Task: estimate the r²SCANh result for scandium aluminum phosphide (ScAl7P8) in P-4m2, no. 115.
Answer: volume 21.1 A^3/atom